Calculated properties

At the r2SCAN+rVV10 level, I2 Pd2 Se1 [I4̄m2] shows a net spin moment of 0.00 Bohr magnetons per atom.
According to HSE06, C1 Li4 N2 S1 [P4/mmm] has a calculated bandgap of 3.91 eV.
According to HSE06, B2 Be1 O4 [R3̄] has a calculated direct band gap of 9.61 eV.
At the phonons alone in PBEsol, at 300 K level, P1 Pt5 Y1 [P4/mmm] shows an electron MFP at 300 K of 21.6 nm.
At the r2SCAN, of the electrons alone, at long wavelengths level, B2 Be1 O6 Th1 [Pca2₁] shows a refractive index n of 1.989 and an optical anisotropy Δn of 0.037.
At the r2SCAN+rVV10 level, ordered Na₀.₅Li₀.₅SrH₃ [Fm3̄m] shows a net spin moment of 0.00 Bohr magnetons per atom.
According to r2SCAN+D3, I2 Nb1 S2 [C2/m] has a net spin moment of 0.00 Bohr magnetons per atom.
At the r2SCAN+rVV10 level, Hg1 Na1 O4 V1 [Cmcm] shows a net spin moment of 0.00 Bohr magnetons per atom.